Simulation summary

MgZnO₂:Al (Pmc2₁, No. 26) with Al substituting for 3.12% of the Zn (6.6×10²⁰ cm⁻³), long-range-ordered alloy, regularly spaced neutral dopants, constrained to the pristine r2SCAN cell, no SO coupling / LAK on r2SCAN geometries (remark: not checked against measurements) / number of free electrons per dopant 1
AlP (F-43m) with Te on 1.56% of the P sites (3.8×10²⁰ cm⁻³), periodic array of neutral dopants, at the undoped r2SCAN lattice, no spin-orbit coupling / HSE06 on r2SCAN geometries (remark: not checked against measurements) / number of free electrons per dopant 1 / calculated band gap of the undoped host 2.286 eV
InSb (F-43m) with Te on 1.56% of the Sb sites (2.3×10²⁰ cm⁻³), periodic array of neutral dopants, at the undoped r2SCAN+rVV10 lattice, no spin-orbit coupling / TASK on r2SCAN geometries (remark: not checked against measurements) / number of free electrons per dopant 1
α-phase Ga₂O₃ (space group R-3c) with 3.12% of the Ga atoms replaced by Ti (1.3×10²¹ cm⁻³), periodic array of neutral dopants, undoped r2SCAN lattice, site symmetry 1, no SOC / DFT (r2SCAN) (remark: not checked against measurements; another form is close in energy, and other methods may prefer it; one dopant per cell can't show mixed charge states; dopant states pin the Fermi level, so the carrier count is an estimate) / number of free electrons per dopant 0.03
γ-InSe (R3m) doped with Cl on 3.12% of the Se sites (5.3×10²⁰ cm⁻³), bulk layered host, neutral dopant superlattice, site next to 3 In on the +z side of its layer, pristine r2SCAN+rVV10 lattice constants, without spin-orbit coupling / r2SCAN on r2SCAN+rVV10 geometries (remark: not checked against measurements) / number of free electrons per dopant 1
ZnTe:Al (F-43m, N_Al = 5.6×10²⁰ cm⁻³, 3.12% of Zn sites), non-SOC calculation, ordered array of charge-neutral dopants, undoped r2SCAN+rVV10 cell parameters / HSE06 on r2SCAN geometries (remark: not checked against measurements) / number of free electrons per dopant 1 / calculated band gap of the undoped host 2.286 eV